Simulation summary

formula & theory & remark & binding energy to the surface (negative if bound) [eV] & formation energy (reference phases: Mo(s), CH4(g), H2O(g), H2(g)) [eV] \\
\hline
Mo(CH2CHCH2)Cp(CO)2 adsorbed on Mo(111) & rev-vdW-DF2 & this method missed its lab check; some starts fell apart, so it may be short-lived & -4.90 & 7.60 \\